| formula | system | theory | remark | result |
|---|---|---|---|---|
| a free-standing (110) film of 8 cation layers cut from polar orthorhombic (Pca21) Hf0.5Zr0.5O2 | polar axis c, Hf and Zr in alternate planes, with 3 × (O replaced by NH) on each face per 37 Å² cell | one-shot HSE06 on r2SCAN+rVV10 orbitals and geometries | not checked against measurements; sensitive to the arrangement of H; the k-mesh can miss a band edge | χ (bulk CBM, two-surface average) 1.09 eV |
| a free-standing (100) film of 6 cation layers cut from monoclinic (P21/c) ZrO2 | with 1 × (O replaced by NH) on each face per 28 Å² cell | r2SCAN+rVV10 | not checked against measurements; sensitive to the arrangement of H; the k-mesh can miss a band edge | χ (bulk CBM, two-surface average) 2.20 eV |
| isolated slab with 6 metal-atom layers built from bulk ferroelectric Pca21 HfO2 in the (001) orientation | polar axis along c, 3 H2O adsorbed on each surface and 1 H⁺ transferred from the positive to the negative surface per 26 Å² cell | r2SCAN+rVV10 | not checked against measurements; the lowest empty level may be a vacuum state; some molecules are loosely bound and turn easily; sensitive to the arrangement of H; the k-mesh can miss a band edge | EA of the positively polarized surface 1.62 eV; electron affinity of the negative polar surface 0.49 eV; theoretical band gap Eg (counting any surface states) 4.77 eV |